[MACE-MPA-0+D3(BJ) (machine-learned potential)] kesterite Cu₂ZnSnS₄, substitutional P impurity at the Zn site (P_Zn), 1/4 substitution: energy of substitution = 2.89 eV